| Crystal | Symmetry | System | Method | Result |
|---|---|---|---|---|
| spinel zirconium(IV) nitride | - | temperature: 300, mass of: N, mass: 1.0 | Boltzmann equation in r2SCAN, with N's mass set to 1 | share of κ$_{lat}$ due to interband phonon tunnelling at 300 K (r2SCAN, Boltzmann equation, mass substitution on one element) 2.70 %; four-phonon contribution to the total scattering rate of heat-carrying phonons at 300 K with one element's mass modified (BTE, r2SCAN) 7.8 %; phonon mean free path at 50% cumulative lattice thermal conductivity at 300 K (BTE, r2SCAN, one element's mass changed) 78.6 nm; a-axis lattice thermal conductivity κ$_{lat}$ at 300 K with mass substitution on one element (r2SCAN, phonon BTE) 15.08 W/(m·K); κ$_l$,b (300 K, BTE, r2SCAN, mass substitution on one element) 15.08 W/(m·K); phonon thermal conductivity in the c direction at 300 K from the BTE with r2SCAN force constants and one element assigned a different mass 15.08 W/(m·K) |
| rhombohedral Pb5 Pd2 Te2 | R$\bar{3}$m | - | r2SCAN+rVV10 | magnetic moment per atom 0.00 μB/atom |
| Mg4GeSe5 | I4/m | - | r2SCAN+rVV10 | theoretical density 4.52 g/cm^3; E$_{hull}$ (compound itself excluded from the hull) 38 meV per atom; cohesive energy 3.68 eV per atom |
| BePtS2 | P42/mmc | - | PBEsol | magnetic moment per atom 0.00 μB/atom |